formula	symmetry	case	method	length of the most stretched Si–N bond at 33% tensile strain [Å]	length of the most stretched Si–N bond at 36% tensile strain [Å]
Si3N4	P6_3/m, no. 176	structure type: β-Si3N4, uniaxial loading ⊥ (0001), zero lateral strain	DFT (r2SCAN)	2.123	2.164